First-principles data

compound & space group & system & method & remark & result \\
\hline
CdSnO2 & #11 & - & PBE+D3(BJ) & - & cell volume per atom 17.2 A^3/atom \\
matlockite-type bismuthyl iodide & - & - & WC & - & hole eff. mass (directional harmonic avg.) 0.603 mₑ \\
HfSi4CGe4 & #160 & external pressure of 7.5 GPa & AM05 & - & cell volume per atom 17.2 A^3/atom \\
cubic double perovskite Sr2AlSbO6 & - & external pressure of 20 GPa & PBE+D4 & doubtful & hole eff. mass (directional harmonic avg.) 0.882 mₑ \\